Task: estimate the DFT (r2SCAN) result for CuCoS4 (P2/m).
Answer: maximum ρλ over the transport axes 20.5 ×10⁻¹⁶ Ω m² and current spin polarization 54 %

Q: What does DFT (r2SCAN) give for ordered Hf2Ga0.5Al0.5 (#124)?
A: The maximum ρλ over the transport axes is 18.7 ×10⁻¹⁶ Ω m².

Task: estimate the DFT (r2SCAN) result for Zr2VFe5B2 (#127).
Answer: maximum ρλ over the transport axes 32.4 ×10⁻¹⁶ Ω m²

Q: What does DFT (r2SCAN) give for La2CeNiPt2Sn3 (#38)?
A: The maximum ρλ over the transport axes is 50.8 ×10⁻¹⁶ Ω m².

Q: What does DFT (r2SCAN) give for La2Cu4ZnGe3 (#115)?
A: The maximum ρλ over the transport axes is 23.2 ×10⁻¹⁶ Ω m².

Task: estimate the DFT (r2SCAN) result for NbNi8RhAl2 (P4/mmm).
Answer: maximum ρλ over the transport axes 19.8 ×10⁻¹⁶ Ω m² and current spin polarization -4 %

Q: What does DFT (r2SCAN) give for Sc10Ga3As3 (#189)?
A: The maximum ρλ over the transport axes is 70.0 ×10⁻¹⁶ Ω m² and the current spin polarization is 27 %.

Task: estimate the DFT (r2SCAN) result for Cu10Al7 (#12).
Answer: maximum ρλ over the transport axes 23.6 ×10⁻¹⁶ Ω m²

Q: What does DFT (r2SCAN) give for FeCo2Pt3 (#65)?
A: The maximum ρλ over the transport axes is 14.5 ×10⁻¹⁶ Ω m² and the current spin polarization is 77 %.

Task: estimate the DFT (r2SCAN) result for NbV2WMo5 (#36).
Answer: maximum ρλ over the transport axes 10.3 ×10⁻¹⁶ Ω m²

Q: What does DFT (r2SCAN) give for YMg3Ag2 (P63/mmc)?
A: The maximum ρλ over the transport axes is 14.4 ×10⁻¹⁶ Ω m².

Task: estimate the DFT (r2SCAN) result for HfAgB (#164).
Answer: maximum ρλ over the transport axes 26.6 ×10⁻¹⁶ Ω m²

Task: estimate the DFT (r2SCAN) result for SrLa5In4 (#123).
Answer: maximum ρλ over the transport axes 174 ×10⁻¹⁶ Ω m² and current spin polarization -17 %

Task: estimate the DFT (r2SCAN) result for Y2Co4Ge3P (#99).
Answer: maximum ρλ over the transport axes 19.3 ×10⁻¹⁶ Ω m² and current spin polarization 14 %

Q: What does DFT (r2SCAN) give for Ti4InGaN2 (#187)?
A: The maximum ρλ over the transport axes is 23.6 ×10⁻¹⁶ Ω m².

Task: estimate the DFT (r2SCAN) result for RaOsO3 (P63/mmc).
Answer: maximum ρλ over the transport axes 90.7 ×10⁻¹⁶ Ω m²

Q: What does DFT (r2SCAN) give for TiVAl (P63/mmc)?
A: The maximum ρλ over the transport axes is 88.5 ×10⁻¹⁶ Ω m².

Q: What does DFT (r2SCAN) give for Pt6CuZn10 (#162)?
A: The maximum ρλ over the transport axes is 13.4 ×10⁻¹⁶ Ω m².

Task: estimate the r2SCAN+rVV10 result for CaIn2As (Amm2).
Answer: maximum ρλ over the transport axes 30.1 ×10⁻¹⁶ Ω m²

Q: What does DFT (r2SCAN) give for YSc2CuAl3Ge2 (#38)?
A: The maximum ρλ over the transport axes is 27.0 ×10⁻¹⁶ Ω m².

Q: What does DFT (r2SCAN) give for Ti2NbIr5 (Pbam)?
A: The maximum ρλ over the transport axes is 21.9 ×10⁻¹⁶ Ω m².

Task: estimate the DFT (r2SCAN) result for Ta2W3 (#123).
Answer: maximum ρλ over the transport axes 11.3 ×10⁻¹⁶ Ω m²

Task: estimate the DFT (r2SCAN) result for La2Ir2Si (#15).
Answer: maximum ρλ over the transport axes 31.2 ×10⁻¹⁶ Ω m²

Q: What does DFT (r2SCAN) give for Mg3RhGa2 (Immm)?
A: The maximum ρλ over the transport axes is 14.3 ×10⁻¹⁶ Ω m².